## Y$_2$Ba$_2$O$_5$ (#12), Ba-on-Y antisite defect
r2SCAN with HSE06 band edges results
remark: further charges may be stable
unpaired-spin count for q = 0: 1
unpaired-spin count for q = -1: 0.00

## Mo$_4$Nd$_2$TlLiO$_{16}$ (#15), N at the O position, at (0.15, 0.17, 0.04), Wyckoff 8f
r2SCAN with HSE06 band edges results
unpaired-spin count for q = +3: 0.00
unpaired-spin count for q = +2: 1
unpaired-spin count for q = +1: 0.00
unpaired-spin count for q = 0: 1
unpaired-spin count for q = -1: 0.00

## K$_2$ZnSbS$_4$H (#2), vacant Sb site
r2SCAN with HSE06 band edges results
remark: further charges may be stable
unpaired-spin count for q = +2: 1
unpaired-spin count for q = +1: 0.00
unpaired-spin count for q = -1: 0.00
unpaired-spin count for q = -3: 0.00

## Cs3ZnH5 (I4/mcm, #140), Cu interstitial (Cu_{i})
r2SCAN with HSE06 band edges results
unpaired-spin count for q = +1: 0.00
unpaired-spin count for q = 0: 1
unpaired-spin count for q = -1: 0.00